Calculated properties

At the PBEsol ΔSCF on r²SCAN+rVV10 geometries level, a surface Ti atom (bonded to 5 N, and to N of the adsorbate; 0.2 Å above the adsorbate-free surface's top heavy atom) beside the adsorbed product of the step SiH2(NHtBu)2 → SiH2(NHtBu)* + NHtBu* on clean TiN(100) surface (surface coverage 0.86 nm⁻²) (remark: its lab check passed, but had no case like this; the program warned about the relaxation's electronic state; its calibration, in a metal, may not carry over; the product may have lower forms) shows a Ti 2p3/2 core-level binding energy relative to E_F (calibrated against one experimental peak) of 455.19 eV.

According to r²SCAN ΔSCF on r²SCAN+rVV10 geometries, a surface Ti atom (bonded to 5 O; 4.5 Å below the adsorbate-free surface's top heavy atom) beside reacted XeF2 (split into Xe (with no bond to the surface) and 2 × F (on Ti)) on clean (101) face of TiO2 in the anatase structure (surface coverage 0.86 nm⁻²) (remark: its lab check passed, but had no case like this; its calibration, in a metal, may not carry over; other products may be lower; less sure for a transition metal in a compound) has an E_B(Ti 2p3/2) (adsorbate-free surface E_vac = 0, calibrated to one experimental line) of 463.23 eV.

According to PBEsol ΔSCF on r²SCAN+rVV10 geometries, a surface Ti atom (bonded to 2 H and 11 Ti; 0.3 Å below the adsorbate-free surface's top heavy atom) beside reacted SiMe3(NHSiMe3) (split into C6H12NSi2 (on Ti) and 7 × H (on Ti)) on clean (0001) surface of titanium (surface coverage 0.84 nm⁻²) (remark: its lab check passed, but had no case like this; other products may be lower) has a Ti 2p3/2 core-level binding energy relative to E_F (calibrated against one experimental peak) of 453.35 eV and a Ti 2p3/2 binding energy shift relative to the substrate peak of -0.39 eV.